Simulation summary

We ran PBEsol on monoclinic Pd$_5$Zn (C2/m) and found that its lowest ω$_{opt}$(Γ) (< 0 if imaginary) is 97.85 cm^-1.

When BaMn2PBi (I4mm) is calculated with MACE-MPA-0 (machine-learned potential) (remark: not the ground state), the lowest ω$_{opt}$(Γ) (< 0 if imaginary) is 85.94 cm^-1.